MoOI2 adsorbed on Si-terminated t-MoSi2(112)
functional: detailed balance with unit sticking on rev-vdW-DF2
remark: this method missed its lab check on binding energies; some starts fell apart, so it may be short-lived
log10 of the desorption rate constant in s⁻¹ (200 °C): -28.8
log10 of the desorption rate constant in s⁻¹ (300 °C): -20.4
log10 of the desorption rate constant in s⁻¹ (400 °C): -14.6